Simulation summary

PET-MAD-S 1.6 (machine-learned potential) predicts that Al4B3N3As4 [R3m] has a lowest optical phonon frequency at Γ (imaginary shown as negative) of -29.02 cm-1.